Computed values

With r2SCAN meta-GGA, we obtain for Sn diffusing by the vacancy mechanism in cubic ruthenium monosilicide [Pm$\bar{3}$m] (from substitutional Sn on the Ru sublattice plus an Ru vacancy, the most stable pair having Sn on an Si site) (remark: not checked against measurements; an upper bound; activation energies built on it missed their lab check) an E$_{m}$ (3D) of 3.40 eV and an energy of the highest solute–vacancy exchange transition state above the lowest-energy solute–vacancy pair of 1.27 eV.
Calculations on diffusion of the interstitial F in bulk C54 TiSi2 with GGA-PBEsol (remark: the same calculation in r2SCAN missed its lab check; some host atoms leave their sites in the lowest form) yield an activation barrier for migration of 0.29 eV.